| Formula | Space group | System | Method | Remark | Result |
|---|---|---|---|---|---|
| third intermediate in the aqueous cleavage of the Si-N bond of Si(NH2)3-N(CH3)SiH3 (a cluster model of SiCN) by H3PO4 | - | 3 further explicit waters, etchant at 1 mol/L, associative path; at this point: adduct | ωB97M-V/SMD//B3LYP-D4 | - | Wiberg bond order (WBO) of the silicon–nitrogen bond to the leaving group 0.43; IAO net charge q(Si) of the central atom 1.72 e; charge of the departing N atom in the intrinsic atomic orbital basis -0.78 e; Wiberg bond index of the newly formed Si–O bond 0.62 |
| TiCl4 adsorbed on bare α-Al2O3(0001) | - | coverage 0.73 per nm², intact | r2SCAN+rVV10 | not checked against measurements; partly dissociated, with a bond stretched by over 18% | adsorption energy E_ads (negative = exothermic) -3.48 eV |
| CH₃CHCH₂* dissociation to CH₃CHCH* + H* at the (111) surface of molybdenum | - | - | harmonic transition-state theory on rev-vdW-DF2 | this method missed its lab check on barriers | log10(k_1/s⁻¹), forward step, T = 200 °C 7.6; log10(k_1/s⁻¹), forward step, T = 300 °C 8.6; log10(k_1/s⁻¹), forward step, T = 400 °C 9.3; 300 °C reverse rate constant per site at unit coverages, log10(k/s⁻¹) 6.2; log₁₀ of the surface reaction probability per collision from the gas phase at 300 °C 0.0 |
| outward diffusion of O at the Pd(111) surface | - | 1.7 O atoms/nm², from its most stable site up to 2.15 Å deep to that on the surface | RPBE + harmonic transition-state theory on rescaled rev-vdW-DF2 geometries and vibrations | - | decimal logarithm of the rate constant k in reciprocal seconds at 200 °C 10.1; decimal logarithm of the rate constant k in reciprocal seconds at 300 °C 10.6; decimal logarithm of the rate constant k in reciprocal seconds at 400 °C 11.0 |
| Ru(0001) (clean surface) | - | reaction RuCpEt(CO)2 → Ru(C5H5)Et(CO)* + CO* (RuCpEt(CO)2 = dicarbonyl(cyclopentadienyl)(ethyl)ruthenium) at a full inhibitor layer of bis(dimethylamino)dimethylsilane (bound by SiMe2(NMe2)2 → SiC6H17N2* + ½ H2; 1.9 per nm²), less one molecule per cell,, 1.57 nm² surface unit cell | rev-vdW-DF2//r2SCAN+rVV10 | not checked against measurements | energy change of reaction from isolated reactants to adsorbed products -2.73 eV |
| two-atom system of uncharged N and Ti in free space | - | lowest-energy spin-unrestricted solution found | scalar-relativistic r2SCAN | - | expectation value of the S² operator with the atoms 0.8 Å apart 3.75; expectation value of the S² operator with the atoms 0.9 Å apart 0.75; expectation value of the S² operator with the atoms 1 Å apart 0.75; expectation value of the S² operator with the atoms 1.1 Å apart 0.75; expectation value of the S² operator with the atoms 1.2 Å apart 0.75; expectation value of the S² operator with the atoms 1.3 Å apart 0.75 |
| gaseous Te(iPr)2 | - | name: diisopropyltellurium | ωB97M-V//ωB97X-D3(BJ) | the ion is at best metastable | Te 5p character of the excess-electron orbital in the fragmented anion 93 %; RMS orbital radius r_rms of the additional electron in the fragmented negative ion 1.9 Å |
| HfO2/SiO2 on Si(001) (model 2) | - | Si atom (bonded to 1 O at 1.72 Å and 2 Si at 2.40 Å; 0.0 Å from the defect's centre; 0.2 Å into the Si from the Si/SiO2 interface at the channel's upper face) at a Si dangling bond (backed by two Si and one O) (charge -1; 0.2 Å into the Si from the Si/SiO2 interface at the channel's upper face) in a stack | PBEsol ΔSCF on HSE06 geometries | atoms' shifts narrowly missed their lab check; one small model of the interface; the frozen core made Si's shifts 12% too large in test molecules | Si 2p XPS chemical shift from the mean binding energy inside the defect-free silicon -0.41 eV; initial-state component of the Si 2p binding-energy shift, referenced to the average peak position inside the pristine silicon -0.69 eV; Si 2p final-state shift, referenced to the mean peak position in the interior of the pristine Si 0.28 eV |
| Ni interstitial in carbon-doped oxide (SiCOH) with CH3:Si = 2:3 | - | q = -1, average of the lowest-energy sites of the cells | r2SCAN meta-GGA | this method missed its lab check; the glass is a bond-switching model | d_min(Ni–X), X = any neighbouring atom 1.68 Å |
| Sn substituting for Ti at the 180° domain wall on (100) in tetragonal BaTiO₃ | - | coherently strained on SrTiO₃, defect in the 0 charge state at (0.5, 0.5, 0.5) of the non-polar reference cell, areal defect density on the wall 1/65 Å⁻² | PBEsol on r2SCAN+rVV10 geometries | not checked against measurements; the defect partly reverses its neighbours | defect-to-DW binding energy (positive means attraction) 0.035 eV; unsigned energy difference of the defect between the two domains 0.001 eV |
| the sublimation Zn2(C14H25N2Si)2(Me)2(s) → Zn2(C14H25N2Si)2(Me)2(g) (C14H25N2Si has SMILES CC(C)C(C)(C)[Si](C)(C)[N-]Cc1ccccn1) | - | molecular crystal, space group P21/c, 2 formula units per primitive cell | r2SCAN-D4//rev-vdW-DF2 | the same calculation in rev-vdW-DF2 missed its lab check on differences between like compounds | static-lattice sublimation energy 183.0 kJ/mol; ΔH_sub(298 K) estimated as ΔE_static − 2RT 178.1 kJ/mol; D4 term of the sublimation energy excluding zero-point and thermal effects 129.4 kJ/mol |
| HCOOH(ads) on Rh(111) precovered with cyclopentadienyl (Cp) groups at 1.9 per nm² | - | 1.57 nm² surface supercell | r2SCAN+rVV10//rev-vdW-DF2 | the same calculation in rev-vdW-DF2 missed its lab check on clean surfaces; an adsorbed state may be short-lived; the slab's lower magnetic state isn't used | E_ads (negative if bound) -0.84 eV |
| rupture of the Si–N linkage upon OH⁻ attack on Si(NHSiH₃)₂F–NHSiH₃ (a molecular model of silicon nitride) in aqueous media | - | 3 additional explicit water molecules, 1 M etchant, associative mechanism | DLPNO-CCSD(T)/CBS//B3LYP-D4 plus ωB97M-V/SMD solvation | this method missed its lab check; in ωB97M-V/SMD it lies below a neighboring minimum, so is no barrier from that side | ΔG of TS2 vs. separated reactants (H transfer, 25 °C) 24.8 kJ/mol |
| RuAl | Pm3̄m | freestanding (110) thin film (t = 2.95 nm), 14 monolayers | r2SCAN meta-GGA | magnetic here, unlike the bulk, perhaps spuriously | separation of atomic planes 1 and 2 from the top after relaxation 2.092 Å; separation of atomic planes 2 and 3 from the top after relaxation 2.100 Å; separation of atomic planes 3 and 4 from the top after relaxation 2.110 Å |
| rearranged surface-fluorinated wz-ZnO(101̄0) slab bearing F, with a further 2 F substituted for each of 1.5 O atoms per nm² | - | surface unit cell of 1.34 nm² | HSE06//r2SCAN+rVV10 | a rebuilt layer, which a real surface needn't reach | vacuum level shift relative to the unmodified surface, referenced to the electrostatic potential deep in the slab 0.29 eV |
| silicon nitride wet-etch step in which aqueous HF with H₃PO₄ breaks the Si-N bond of the model cluster Si(NHSiH₃)₂(OH)-NHSiH₃ | - | extra explicit H2O: 3, etchant: 1 mol/L, preassociated, mechanism: associative | ωB97M-V/C-PCM//B3LYP-D4 | this method missed its lab check; another path, with a much lower barrier, may be taken instead; ωB97M-V's Si-N barriers are far below those from measured etch rates | Gibbs free energy of activation ΔG‡ at 25 °C for the greatest climb from the reactants or any previously reached minimum (whether or not on the path) 78.8 kJ/mol; log10 of the reaction rate per bond in 1/s from the Eyring equation at 25 °C with the preassociated etchant complex at 1 M -1.0 |
| a-Si:H with C_H = 10 at.% (simulation cell: H₁₂Si₁₀₈) | - | reaction Si-H + HF → Si-F + H2 of one molecule with one Si-H bond, at one 1.5 Å bond picked for a low product, with the attacked Si bonded to 1 H and 3 Si, and the leaving H to 1 Si | r2SCAN on r2SCAN+rVV10 geometries | the same calculation in r2SCAN+rVV10 missed its lab check on reaction energies; a learned potential made the glass; some cells of the glass have a lower form | E_products − E_reactants (free molecule and empty glass as reactants, byproduct removed to the gas phase) -1.12 eV |
| unsupported (112̄0) slab of corundum-type α-Ga₂O₃ (space group R3̄c) containing 6 cation layers | - | 2 adsorbed H₂O per face per 39 Å² surface unit cell, indices based on a 5.0 × 5.0 × 13.4 Å unit cell | LDA on r2SCAN+rVV10 geometries | not checked against measurements | energy relative to the bulk β (C2/m) phase and free H2O at 0 K 13.3 meV per cation; energy of the crystal that it was cut from relative to the bulk β (C2/m) phase -6.1 meV per cation |
| Br-loss channel forming AsO₂⁻ in DEA to gaseous AsO₂Br | - | - | ωB97M-V//ωB97X-D3(BJ) | not checked against measurements | reaction threshold energy from thermochemistry at 0 K -1.58 eV |
| tetragonal (P42/nmc) ZrO2 with Ge on 6.25% of the cation sites, with the dopants filling adjacent cation planes in turn, normal to the polar phase's c axis | - | stress-free, Zr30Ge2O64 cell | HSE06 on r2SCAN+rVV10 geometries | the same calculation in r2SCAN+rVV10 missed its lab check | energy difference from the polar Pca2_1 phase, E − E(Pca2_1) -19.3 meV per formula unit |
| a-SiO₂ with an OH site density of 4.1 sites/nm² | - | reaction O-H* + SiH2(NEt2)2 → O-SiH(NEt2)2* + H2 (SiH2(NEt2)2 = bis(diethylamino)silane), 1.45 nm² surface unit cell | r2SCAN+rVV10 | not checked against measurements; one patch of a glass that a learned potential made; the slab has a lower form | energy change of reaction from isolated reactants to adsorbed products -2.04 eV; ΔE, separated reactants → separated products -1.98 eV; ΔE_des (gaseous product) 0.06 eV |
| InGaZnO₄ quenched into the amorphous state at 3 K ps⁻¹ | - | O atom (neighbours Ga at 1.86 Å (which has 4 O), Ga at 1.98 Å (5 O), In at 2.23 Å (5 O), In at 2.26 Å (5 O); 2.31 Å from the defect) at an O vacancy holding one H (charge +1; as H on metal; the missing O was bonded to 3 In; nearest metals In at 1.9 Å, In at 2.2 Å, In at 2.3 Å, Ga at 2.9 Å and Ga at 3.5 Å) | LAK ΔSCF on r2SCAN geometries | not checked against measurements; a learned potential made the glass; without the cell's charged background, about 0.2 eV higher per unit of positive charge | core-electron binding energy shift ΔCEBE of O 1s from the O mean in the defect-free film 0.52 eV |
| α-quartz GeO₂ | - | Li interstitial (Liᵢ), in the lowest-energy configuration along its migration path | HSE06 hybrid DFT | not checked against measurements | P_min (q = +1, E_F at VBM), lowest principal value of the elastic dipole tensor P_ij (P > 0 for expansion) 1.1 eV; intermediate principal value of the elastic dipole tensor (positive = expansive) for charge state +1, Fermi level at the VBM 1.3 eV; highest elastic dipole principal value for the defect with charge +1, Fermi level at the top of the valence band (expansion positive) 1.5 eV |
| gas-phase reaction Hf(N(CH3)2)3Cp + Si(NH2)4 → Hf(NHSi(NH2)3)(N(CH3)2)2Cp + HN(CH3)2 | - | second reactant: a molecular model of an amino group; surface modeled: silicon nitride | r2SCAN-D4//ωB97X-D3(BJ) | not checked against measurements; another of the model's groups binds in the highest saddle, which may lie too low | Δ‡H at 298 K (singlet PES, referenced to separated reactants) 0.4 kJ/mol |